* LiGe2BrCl2 (space group #164): r2SCAN+D4 density 3.12 g/cm³, energy above competing phases 50 meV/atom
* Rh3Pd3Pt4H2 (space group P-4m2): r²SCAN density 15.21 g/cm³, energy above competing phases 21 meV/atom, cohesive energy 4.71 eV/atom, states at Fermi level 1.07 per eV per atom
* In3BiY2O9 (space group #185): r²SCAN density 6.77 g/cm³, energy above competing phases 28 meV/atom, cohesive energy 5.29 eV/atom
* TlSr3N (space group #221): r²SCAN density 5.45 g/cm³, energy above competing phases 34 meV/atom, states at Fermi level 0.53 per eV per atom
* ordered Cs1.5Na1.5Bi (space group #166): r2SCAN+rVV10 density 3.91 g/cm³, energy above competing phases 45 meV/atom, cohesive energy 1.83 eV/atom
* MgSbSe2I (space group #12): r2SCAN+rVV10 density 5.19 g/cm³, energy above competing phases -14 meV/atom, cohesive energy 3.12 eV/atom
* cesium aluminate (CsAlO2) (space group #227): r²SCAN density 4.75 g/cm³, energy above competing phases -162 meV/atom, cohesive energy 5.26 eV/atom
* SnAgZr (space group #186): PBEsol density 8.75 g/cm³, states at Fermi level 0.38 per eV per atom
* Na2MgSiS4 (space group C2): r2SCAN+rVV10 density 2.16 g/cm³, energy above competing phases 31 meV/atom, cohesive energy 3.94 eV/atom
* BaNdO4B (space group #189): r²SCAN density 5.53 g/cm³, energy above competing phases 0 meV/atom
* ThScB2N2 (space group #38): r²SCAN density 7.54 g/cm³, cohesive energy 6.62 eV/atom, states at Fermi level 0.174 per eV per atom
* PbPd2Ho (space group #59): r²SCAN density 12.28 g/cm³, energy above competing phases 17 meV/atom, states at Fermi level 0.45 per eV per atom
* Na12MgTe3F8 (space group I-43m): r²SCAN density 3.18 g/cm³, energy above competing phases 56 meV/atom, cohesive energy 3.52 eV/atom
* LiSrP (space group P-6m2): r²SCAN density 3.09 g/cm³, energy above competing phases 89 meV/atom, cohesive energy 3.32 eV/atom
* Y3LiSiSe6S (space group #173): r2SCAN+rVV10 density 5.04 g/cm³, energy above competing phases 4 meV/atom, cohesive energy 4.96 eV/atom
* 3R-RhCuO2: r²SCAN density 7.04 g/cm³, energy above competing phases -39 meV/atom, cohesive energy 4.56 eV/atom
* ThCs2Se3 (space group #63): r²SCAN density 4.65 g/cm³, energy above competing phases 72 meV/atom, cohesive energy 4.23 eV/atom
* chromium trioxide (CrO3) (space group #63): r2SCAN+rVV10 density 2.93 g/cm³, energy above competing phases 69 meV/atom, cohesive energy 4.71 eV/atom; vs lab value: CrO3 (Ama2): density 2.74 g/cm³; CrO3 (rhombic, Ama2): cohesive energy 4.4911 eV per atom (0 K)
* TlZrPd2 (space group #225): r²SCAN density 11.62 g/cm³, energy above competing phases 86 meV/atom, cohesive energy 4.52 eV/atom, states at Fermi level 0.65 per eV per atom
* antimony pentachloride (SbCl5) (space group #59): rev-vdW-DF2 density 2.65 g/cm³
* rubidium tin trichloride (RbSnCl3) (space group #14): r2SCAN+rVV10 density 3.36 g/cm³, energy above competing phases -3 meV/atom, cohesive energy 3.34 eV/atom
* BaBe2S3 (space group Cmcm): r²SCAN density 3.46 g/cm³, cohesive energy 4.69 eV/atom
* MgAlF5 (space group C2/c): r2SCAN+rVV10 density 3.16 g/cm³, energy above competing phases 49 meV/atom, cohesive energy 5.27 eV/atom
* copper monotelluride (CuTe) (space group #63): r²SCAN density 6.47 g/cm³, cohesive energy 3.14 eV/atom, states at Fermi level 0.31 per eV per atom; vs lab value: CuTe (Pmmn): cohesive energy 578 kJ/mol, or 3 eV per atom (heats of formation); CuTe (vulcanite, Pmmn): density 7.1 g/cm³ (calculated from unit cell, X-ray)
* PbSnO3 (space group R-3): r²SCAN density 7.13 g/cm³, energy above competing phases 20 meV/atom, cohesive energy 4.54 eV/atom; vs lab value: PbSnO3 (phase not stated): density 8.1 g/cm³
* LaIr3B2 (space group P6/mmm): r²SCAN density 14.69 g/cm³, energy above competing phases 41 meV/atom, cohesive energy 6.99 eV/atom, states at Fermi level 0.32 per eV per atom
* NaTi2Ni3Bi3 (space group Imm2): r²SCAN density 8.95 g/cm³, cohesive energy 3.78 eV/atom
* ThO2 (space group Fm-3m): r²SCAN density 9.98 g/cm³, energy above competing phases -367 meV/atom, cohesive energy 8.07 eV/atom; vs lab value: density 10 g/cm³ (face-centred cubic), cohesive energy 7.95 eV per atom (cubic, atomization enthalpy at 298 K, thermochemical cycle)
* glaserite-type Tl2MoO4 (space group P-3m1): r²SCAN density 6.83 g/cm³, energy above competing phases 9 meV/atom, cohesive energy 4.69 eV/atom
* K4HI3 (space group #160): r²SCAN density 2.59 g/cm³, cohesive energy 2.49 eV/atom
* K2Cd2SnP (space group Pmma): r²SCAN density 4.24 g/cm³, energy above competing phases 78 meV/atom, cohesive energy 2.04 eV/atom, states at Fermi level 0.30 per eV per atom
* Hg3AuYbCs (space group #156): PBEsol density 10.15 g/cm³, states at Fermi level 0.77 per eV per atom